As measured, Hf3N4 (cubic Th3P4 type, I-43d) has a band gap of 1.8 eV (nearly direct; spectroscopy combined with theory, soft X-ray spectroscopy). We ran HSE06 on Hf3N4 (trihafnium tetranitride) (#12) and found that its calculated direct band gap is 1.939 eV.
We ran GFN1-xTB (tight binding) on Ag3CuCl4 (#121) (+1.2% biaxial strain in the (100) plane) and found that its E_strained − E_unstrained is 0.468 meV atom⁻¹ and its mean in-plane stress σ_∥ (positive = tensile) is 0.263 GPa.